DFT results

When the reaction Ir(EtCp)(cod)* → Ir(cod)* + (EtCp)* on Ir(111) precovered with 5.6 CO per nm² (1.61 nm² cell, cod: 1,5-cyclooctadiene) is calculated with optB88-vdW//rev-vdW-DF2 (remark: the same calculation in rev-vdW-DF2 missed its lab check on clean surfaces' barriers; the barrier may be too high, as the path starts above the reactants' lowest state; DFT didn't follow the whole path), the transition-state energy relative to the adsorbed reactant is 1.37 eV.

When the bond-breaking step HCOOH* → CHOH* + oxygen adatom on rhodium (211) with a preadsorbed CH₂CHCH₂ density of 2.8 nm⁻² (cell cross-section 1.07 nm^2) is calculated with r²SCAN+rVV10//rev-vdW-DF2 (remark: the same calculation in rev-vdW-DF2 missed its lab check on clean surfaces' barriers; the barrier may be too high, as the path starts above the reactants' lowest state; the layer rearranges into a higher form than its reference, and a lower one may exist; the slab's lower magnetic state isn't used), the transition-state energy relative to the adsorbed reactant is 1.04 eV, the ETS − E(gas-phase reactant) is 0.25 eV and the ETS(covered) − ETS(clean), both relative to the gas phase is 0.51 eV.

We ran RPBE//rev-vdW-DF2 on the reaction CH3CH2I* → CH2CH2I* + H* on Ru(0001) precovered with 1.9 (MeCp) per nm² (1.59 nm² cell) (remark: the saddle is mainly another motion than the bond's breaking; further bonds break past the saddle; the top lies below the separated reactants or products) and found that its transition-state energy relative to the adsorbed reactant is 0.16 eV.

We ran rev-vdW-DF2 on the bond-breaking step (CH₃)₂NNH₂* → CH₃N(CH₂)NH₂* + hydrogen adatom on molybdenum (110) with a preadsorbed (CH₃)₃CN density of 2.9 nm⁻² (cell cross-section 1.75 nm^2) (remark: this method missed its lab check on clean surfaces' barriers) and found that its transition-state energy relative to the adsorbed reactant is 0.40 eV.